BeSiCO (Amm2) / DFT (PBEsol) / orientationally averaged effective hole mass (harmonic average): 0.826 mₑ / relative energy E_rel (reference: I212121 ordering): 81.41 meV atom⁻¹
CdMg4Se5 (R3m) / PBE+D3(BJ) / orientationally averaged effective hole mass (harmonic average): 0.488 mₑ
MgCl2 (P42/mnm), +1% biaxial strain in the (001) plane / SCAN / orientationally averaged effective hole mass (harmonic average): 1.496 mₑ / E(ε) − E(0): 0.943 meV atom⁻¹ / direction-averaged in-plane stress σip (positive for tension): 0.749 GPa
Sn3Si3N8 (R3) / DFT-LDA / orientationally averaged effective hole mass (harmonic average): 1.687 mₑ
RuSbS (P21/c), +1.5% uniaxial strain along [010] / DFT (PBE) / orientationally averaged effective hole mass (harmonic average): 0.605 mₑ
Ga4In4SSe7 (P3m1), under 8 GPa / DFT-LDA / orientationally averaged effective hole mass (harmonic average): 0.278 mₑ
monoclinic tungstia (P21/c) / DFT (r2SCAN) (remark: doubtful) / orientationally averaged effective hole mass (harmonic average): 1.875 mₑ
BaSc2TiO6 (R32) / DFT (PBE) (remark: doubtful) / orientationally averaged effective hole mass (harmonic average): 1.669 mₑ